First-principles data

According to PBEsol on HSE06 geometries, the model's 2 Zn atoms bonded to three O in the amorphous InGaZnO4 in a stack of amorphous InGaZnO₄ capped with amorphous HfO₂ (remark: atoms' shifts narrowly missed their lab check; one small model of the interface) has a mean Zn 2p chemical shift (initial state) from the average binding energy in the bulk-like region of the amorphous InGaZnO₄ of -0.05 eV, a minimum initial-state Zn 2p core-level shift relative to the mean line inside the amorphous InGaZnO₄ of -0.18 eV and a max initial-state ΔE_B(Zn 2p) relative to the average E_B inside the amorphous InGaZnO₄ of 0.08 eV.